* CsKOsO4 [I-4], on the lattice of CsRbOsO4: HSE06 calculated energy gap 2.44 eV
* CrNi2Rh [#123]: PBEsol+DMFT highest long-lived on-site d-electron moment in the paramagnetic (PM) phase 2.340 Bohr magnetons, largest instantaneous d-shell magnetic moment 3.004 Bohr magnetons